Computed values

We ran r²SCAN on orthorhombic Mg$_2$VRh$_3$ [Cmmm] and found that its colour CIELAB (L*) is 81, its colour CIELAB (a*) is 1, its colour CIELAB (b*) is -4 and its colour CIELAB (C*) is 4.
We ran r²SCAN on tetragonal Rh$_3$P$_2$ [P$\bar{4}$m2] and found that its colour CIELAB (L*) is 76, its colour CIELAB (a*) is 0.00, its colour CIELAB (b*) is -3 and its colour CIELAB (C*) is 3.
We ran r²SCAN on hexagonal Hf$_3$NiAu$_2$Zn$_3$ [P$\bar{6}$2m] and found that its colour CIELAB (L*) is 80, its colour CIELAB (a*) is 1, its colour CIELAB (b*) is 1 and its colour CIELAB (C*) is 2.
We ran r²SCAN on V3Mo [Fm-3m] and found that its colour CIELAB (L*) is 81, its colour CIELAB (a*) is -1, its colour CIELAB (b*) is 3 and its colour CIELAB (C*) is 3.
We ran r²SCAN on monoclinic Y$_2$Pd$_4$Au$_3$ [C2/m] and found that its colour CIELAB (L*) is 75, its colour CIELAB (a*) is 1, its colour CIELAB (b*) is 0.00 and its colour CIELAB (C*) is 1.
When monoclinic NbVWMo$_2$ [P2$_1$/m] is calculated with r²SCAN, the colour CIELAB (L*) is 81, the colour CIELAB (a*) is 0.00, the colour CIELAB (b*) is 1 and the colour CIELAB (C*) is 1.
We ran r²SCAN on CaY2Se3 [P-3m1] and found that its colour CIELAB (L*) is 68, its colour CIELAB (a*) is 16, its colour CIELAB (b*) is 49 and its colour CIELAB (C*) is 51.
When orthorhombic Ti$_2$Rh$_5$Ge [Pbam] is calculated with r²SCAN, the colour CIELAB (L*) is 81, the colour CIELAB (a*) is 1, the colour CIELAB (b*) is -4 and the colour CIELAB (C*) is 4.
We ran r²SCAN on tetragonal Sr$_2$Mg$_4$GaSn$_3$ [P$\bar{4}$m2] and found that its colour CIELAB (L*) is 74, its colour CIELAB (a*) is -4, its colour CIELAB (b*) is -7 and its colour CIELAB (C*) is 8.
We ran r²SCAN on cubic Mo$_3$PtGaN [P2$_1$3] and found that its colour CIELAB (L*) is 81, its colour CIELAB (a*) is 0.00, its colour CIELAB (b*) is 4 and its colour CIELAB (C*) is 4.
When orthorhombic Mg$_2$Pd$_5$Bi [Pbam] is calculated with r²SCAN, the colour CIELAB (L*) is 83, the colour CIELAB (a*) is -1, the colour CIELAB (b*) is 6 and the colour CIELAB (C*) is 6.
When La3CoGa10 [Pmmm] is calculated with r²SCAN, the colour CIELAB (L*) is 78, the colour CIELAB (a*) is -1, the colour CIELAB (b*) is 1 and the colour CIELAB (C*) is 2.
We ran r²SCAN on Tm4Zn5Ge6 [Cmc21] and found that its colour CIELAB (L*) is 78, its colour CIELAB (a*) is -1, its colour CIELAB (b*) is 0.00 and its colour CIELAB (C*) is 1.
When tetragonal SrPt$_2$GaSi [P4/nmm] is calculated with r²SCAN, the colour CIELAB (L*) is 85, the colour CIELAB (a*) is -4, the colour CIELAB (b*) is 13 and the colour CIELAB (C*) is 14.
We ran r²SCAN on Nd5Ge3C [P63/mcm] and found that its colour CIELAB (L*) is 72, its colour CIELAB (a*) is -1, its colour CIELAB (b*) is 4 and its colour CIELAB (C*) is 4.
When TiTa4Nb [P-3m1] is calculated with r²SCAN, the colour CIELAB (L*) is 71, the colour CIELAB (a*) is 12, the colour CIELAB (b*) is -2 and the colour CIELAB (C*) is 12.
We ran r²SCAN on orthorhombic NbW$_{14}$Mo [Cmmm] and found that its colour CIELAB (L*) is 80, its colour CIELAB (a*) is -1, its colour CIELAB (b*) is 3 and its colour CIELAB (C*) is 3.
When monoclinic HgIn$_3$F$_3$ [P2$_1$/m] is calculated with r2SCAN+rVV10, the colour CIELAB (L*) is 69, the colour CIELAB (a*) is 0.00, the colour CIELAB (b*) is -9 and the colour CIELAB (C*) is 9.
When orthorhombic ScZrGa$_2$ [Amm2] is calculated with r²SCAN, the colour CIELAB (L*) is 73, the colour CIELAB (a*) is 2, the colour CIELAB (b*) is 8 and the colour CIELAB (C*) is 8.
When trigonal HfTiC [P3m1] is calculated with r²SCAN, the colour CIELAB (L*) is 65, the colour CIELAB (a*) is 10, the colour CIELAB (b*) is -5 and the colour CIELAB (C*) is 11.
We ran r²SCAN on CaPdAuGa2 [I-4m2] and found that its colour CIELAB (L*) is 87, its colour CIELAB (a*) is -5, its colour CIELAB (b*) is 11 and its colour CIELAB (C*) is 12.
When orthorhombic Ni$_8$AlP$_2$ [Immm] is calculated with r²SCAN, the colour CIELAB (L*) is 80, the colour CIELAB (a*) is 1, the colour CIELAB (b*) is 9 and the colour CIELAB (C*) is 9.
We ran r²SCAN on rhombohedral Li$_6$Ir$_2$Ge [R$\bar{3}$m] and found that its colour CIELAB (L*) is 80, its colour CIELAB (a*) is 0.00, its colour CIELAB (b*) is 0.00 and its colour CIELAB (C*) is 0.00.
When tetragonal ordered Hf$_{0.5}$Zr$_{0.5}$Pt$_3$ [P4/mmm] is calculated with r²SCAN, the colour CIELAB (L*) is 79, the colour CIELAB (a*) is 5, the colour CIELAB (b*) is -3 and the colour CIELAB (C*) is 6.
We ran r2SCAN+rVV10 on tetragonal Sn$_4$As$_2$P [I$\bar{4}$2m] and found that its colour CIELAB (L*) is 74, its colour CIELAB (a*) is 3, its colour CIELAB (b*) is -2 and its colour CIELAB (C*) is 3.
When orthorhombic Y$_2$Pt$_5$Zn$_5$ [Pmmm] is calculated with r²SCAN, the colour CIELAB (L*) is 81, the colour CIELAB (a*) is -1, the colour CIELAB (b*) is 14 and the colour CIELAB (C*) is 14.
We ran r²SCAN on hexagonal Zr$_3$NiIr$_2$Al$_3$ [P$\bar{6}$2m] and found that its colour CIELAB (L*) is 79, its colour CIELAB (a*) is -5, its colour CIELAB (b*) is 3 and its colour CIELAB (C*) is 6.
When cubic HfNiRhSn [F$\bar{4}$3m] is calculated with r²SCAN, the colour CIELAB (L*) is 73, the colour CIELAB (a*) is 1, the colour CIELAB (b*) is 0.00 and the colour CIELAB (C*) is 1.
We ran r²SCAN on Ni3AuN [Pmmm] and found that its colour CIELAB (L*) is 77, its colour CIELAB (a*) is 2, its colour CIELAB (b*) is 4 and its colour CIELAB (C*) is 5.
When monoclinic Sr$_6$IrZn [C2/m] is calculated with r2SCAN+rVV10, the colour CIELAB (L*) is 80, the colour CIELAB (a*) is 0.00, the colour CIELAB (b*) is 5 and the colour CIELAB (C*) is 5.
We ran r2SCAN+rVV10 on hexagonal BaCuSb [P$\bar{6}$m2] and found that its colour CIELAB (L*) is 73, its colour CIELAB (a*) is 6, its colour CIELAB (b*) is 13 and its colour CIELAB (C*) is 14.
When BaSrZn [I4mm] is calculated with r²SCAN, the colour CIELAB (L*) is 83, the colour CIELAB (a*) is -1, the colour CIELAB (b*) is 14 and the colour CIELAB (C*) is 14.